First-principles data

## Ta on Mo's site in amorphous MoN, mean over sites
RPBE on r2SCAN geometries results
remark: not checked against measurements; a learned potential made the glass; sites were chosen for an easy hop of the host's atom
E$_m$ into a neighbouring V_Mo: 1.02 eV